Task: estimate the HSE06 result for a neutral barium-site vacancy (V_Ba) in As2BaPt2 in No. 139 (25-atom cell, from the pure elements) (remark: doubtful: it includes the strain energy of another functional's geometry).
Answer: E_f 3.94 eV

Q: What does HSE06 give for a neutral hydrogen self-interstitial (H_i) in Br2HK in No. 194 (32-atom cell, from the pure elements) (remark: doubtful: two programs disagree under PBEsol)?
A: The E_f is 1.23 eV.

Task: estimate the WC result for a neutral nickel antisite on the indium site (Ni_In) (next to 6 In, 2 Ni and 6 Rh) in In6NiRh5 in No. 10 (24-atom cell, from the pure elements) (remark: doubtful: it includes the strain energy of another functional's geometry).
Answer: E_f 1.21 eV

Task: estimate the r²SCAN result for a neutral arsenic antisite on the gallium site (As_Ga) (site 1 of 7) in As4Ga7P3 in No. 160 (42-atom cell, from the pure elements).
Answer: E_f 2.57 eV